| crystal | system | theory | remark | principal component of A(¹⁷O) with the smallest absolute value [MHz] | ¹⁷O HFC principal value Aii (second largest in magnitude) [MHz] | ¹⁷O HFC principal value Aii (greatest in magnitude) [MHz] | core-polarisation term of the isotropic ¹⁷O HFCC [MHz] |
|---|---|---|---|---|---|---|---|
| monoclinic zirconia | Ge-Nb pair (Ge_{Zr}–Nb_{Zr}), charge 0, spin 1/2, about C1 symmetry, nucleus: O with 3 Zr at 2.09 to 2.17 Å, 2.54 Å from the atom with the most spin | HSE06 | this charge is never the stable one | -31.6 | -31.7 | -48.0 | 3.83 |